r2SCAN+rVV10 predicts that one Ne atom in amorphous MgSiO3 (at one cell's bottleneck, in a ring of 2 Mg, 3 Si and 5 O atoms, centred 2.03 Å from the nearest atom of the undisturbed glass, closest contact Ne to O 2.31 Å, at the transition state) (remark: a learned potential made the glass; bonds of the glass change) has a highest harmonic eigenfrequency of the guest with the glass immobilised of 360 cm⁻¹ and a 2nd highest harmonic frequency of the guest (host atoms fixed) of 210 cm⁻¹.
r2SCAN+rVV10 gives one triplet O2 molecule in ZrO2 in the amorphous state (at one cell's bottleneck, in a ring of 4 Zr and 4 O atoms, centred 1.43 Å from the nearest atom of the undisturbed glass, closest contact O to O 2.07 Å, at the transition state) (remark: a learned potential made the glass; the search can miss sites where the gas takes an electron or reacts; for the intact gas, which may also react with the glass; the gas is partly an ion, which semilocal DFT favours; some of the gas's spin passes to the glass; a lower path may be missing) a highest harmonic eigenfrequency of the guest with the glass immobilised of 1100 cm⁻¹, a 2nd highest harmonic frequency of the guest (host atoms fixed) of 450 cm⁻¹, a 3rd largest harmonic wavenumber of the guest species with the host immobilized of 360 cm⁻¹, a 4th largest harmonic wavenumber of the guest species with the host immobilized of 350 cm⁻¹ and a 5th largest harmonic wavenumber of the guest species with the host immobilized of 320 cm⁻¹.
r2SCAN+rVV10 gives one H2 molecule in Hf2Si2O5N2 in the amorphous state (at one cell's lowest site, centred 2.18 Å from the nearest atom of the undisturbed glass, closest contact H to Hf 2.20 Å, at rest) (remark: a learned potential made the glass) a highest harmonic eigenfrequency of the guest with the glass immobilised of 4090 cm⁻¹, a 2nd highest harmonic frequency of the guest (host atoms fixed) of 1070 cm⁻¹, a 3rd largest harmonic wavenumber of the guest species with the host immobilized of 850 cm⁻¹, a 4th largest harmonic wavenumber of the guest species with the host immobilized of 480 cm⁻¹, a 5th largest harmonic wavenumber of the guest species with the host immobilized of 340 cm⁻¹ and a 6th largest harmonic wavenumber of the guest species with the host immobilized of 220 cm⁻¹.
r2SCAN+rVV10 gives one N2 molecule in amorphous hydrogenated silicon-rich nitride (SiN:H) with 13 atomic percent hydrogen (simulation cell Si52N56H16) (at one cell's bottleneck, centred 1.81 Å from the nearest atom of the undisturbed glass, closest contact N to N 2.21 Å, at the transition state) (remark: the glass is a bond-switching model; for the intact gas, which may also react with the glass; the gas reacts beyond the saddle; the gas is partly an ion, which semilocal DFT favours) a highest harmonic eigenfrequency of the guest with the glass immobilised of 2180 cm⁻¹, a 2nd highest harmonic frequency of the guest (host atoms fixed) of 500 cm⁻¹, a 3rd largest harmonic wavenumber of the guest species with the host immobilized of 420 cm⁻¹, a 4th largest harmonic wavenumber of the guest species with the host immobilized of 300 cm⁻¹ and a 5th largest harmonic wavenumber of the guest species with the host immobilized of 240 cm⁻¹.
r2SCAN+rVV10 predicts that one Ne atom in Al3O3N in the amorphous state (at one cell's lowest site, centred 2.22 Å from the nearest atom of the undisturbed glass, closest contact Ne to O 2.39 Å, at rest) (remark: a learned potential made the glass) has a highest harmonic eigenfrequency of the guest with the glass immobilised of 310 cm⁻¹, a 2nd highest harmonic frequency of the guest (host atoms fixed) of 210 cm⁻¹ and a 3rd largest harmonic wavenumber of the guest species with the host immobilized of 90 cm⁻¹.
r2SCAN+rVV10 gives one H2O molecule in SnO2 in the amorphous state (at one cell's lowest site, centred 2.3 Å from the nearest atom of the undisturbed glass, closest contact H to O 1.38 Å, at rest) (remark: a learned potential made the glass; for the intact gas, which may also react with the glass) a highest harmonic eigenfrequency of the guest with the glass immobilised of 3420 cm⁻¹, a 2nd highest harmonic frequency of the guest (host atoms fixed) of 1850 cm⁻¹, a 3rd largest harmonic wavenumber of the guest species with the host immobilized of 1570 cm⁻¹, a 4th largest harmonic wavenumber of the guest species with the host immobilized of 1260 cm⁻¹, a 5th largest harmonic wavenumber of the guest species with the host immobilized of 910 cm⁻¹ and a 6th largest harmonic wavenumber of the guest species with the host immobilized of 830 cm⁻¹.
r2SCAN+rVV10 gives one HCl molecule in GeSe2 in the amorphous state (at one cell's bottleneck, centred 1.69 Å from the nearest atom of the undisturbed glass, closest contact H to Se 2.20 Å, at the transition state) (remark: a learned potential made the glass; the gas only turns or shifts at the saddle; the barrier is only a lower bound for its path; a lower path may be missing; the top is approximate, as no saddle converged) a highest harmonic eigenfrequency of the guest with the glass immobilised of 2290 cm⁻¹, a 2nd highest harmonic frequency of the guest (host atoms fixed) of 530 cm⁻¹, a 3rd largest harmonic wavenumber of the guest species with the host immobilized of 420 cm⁻¹, a 4th largest harmonic wavenumber of the guest species with the host immobilized of 140 cm⁻¹ and a 5th largest harmonic wavenumber of the guest species with the host immobilized of 130 cm⁻¹.
r2SCAN+rVV10 gives one HF molecule in Si40O70 model of amorphous SiOₓ with x = 1.75 (at one cell's bottleneck, in a ring of 10 Si and 9 O atoms, centred 1.97 Å from the nearest atom of the undisturbed glass, closest contact H to O 1.49 Å, at the transition state) (remark: the glass is a bond-switching model) a highest harmonic eigenfrequency of the guest with the glass immobilised of 3350 cm⁻¹, a 2nd highest harmonic frequency of the guest (host atoms fixed) of 880 cm⁻¹, a 3rd largest harmonic wavenumber of the guest species with the host immobilized of 660 cm⁻¹, a 4th largest harmonic wavenumber of the guest species with the host immobilized of 350 cm⁻¹ and a 5th largest harmonic wavenumber of the guest species with the host immobilized of 150 cm⁻¹.
r2SCAN+rVV10 predicts that one CO2 molecule in borosilicate glass with a 4:15 molar ratio of boron to silicon (model composition Si30B8O72) (at one cell's lowest site, centred 3.32 Å from the nearest atom of the undisturbed glass, closest contact O to O 3.08 Å, at rest) (remark: the glass is a bond-switching model) has a 7th largest harmonic wavenumber of the guest species with the host immobilized of 60 cm⁻¹ and a 8th largest harmonic wavenumber of the guest species with the host immobilized of 50 cm⁻¹.
r2SCAN+rVV10 predicts that one Ar atom in LaAlO3 in the amorphous state (at one cell's lowest site, centred 2.52 Å from the nearest atom of the undisturbed glass, closest contact Ar to O 2.73 Å, at rest) (remark: a learned potential made the glass) has a highest harmonic eigenfrequency of the guest with the glass immobilised of 210 cm⁻¹, a 2nd highest harmonic frequency of the guest (host atoms fixed) of 140 cm⁻¹ and a 3rd largest harmonic wavenumber of the guest species with the host immobilized of 140 cm⁻¹.
r2SCAN+rVV10 gives one Cl2 molecule in TiSi2O6 in the amorphous state (at one cell's lowest site, centred 2.98 Å from the nearest atom of the undisturbed glass, closest contact Cl to O 3.22 Å, at rest) (remark: a learned potential made the glass; bonds of the glass change; for the intact gas, which may also react with the glass) a highest harmonic eigenfrequency of the guest with the glass immobilised of 550 cm⁻¹, a 2nd highest harmonic frequency of the guest (host atoms fixed) of 100 cm⁻¹, a 3rd largest harmonic wavenumber of the guest species with the host immobilized of 90 cm⁻¹, a 4th largest harmonic wavenumber of the guest species with the host immobilized of 70 cm⁻¹, a 5th largest harmonic wavenumber of the guest species with the host immobilized of 60 cm⁻¹ and a 6th largest harmonic wavenumber of the guest species with the host immobilized of 30 cm⁻¹.
r2SCAN+rVV10 predicts that one Ar atom in Zr2Al2O7 in the amorphous state (at one cell's bottleneck, in a ring of 2 Al, 3 Zr and 5 O atoms, centred 1.29 Å from the nearest atom of the undisturbed glass, closest contact Ar to O 2.43 Å, at the transition state) (remark: a learned potential made the glass; bonds of the glass change; a lower path may be missing) has a highest harmonic eigenfrequency of the guest with the glass immobilised of 340 cm⁻¹ and a 2nd highest harmonic frequency of the guest (host atoms fixed) of 260 cm⁻¹.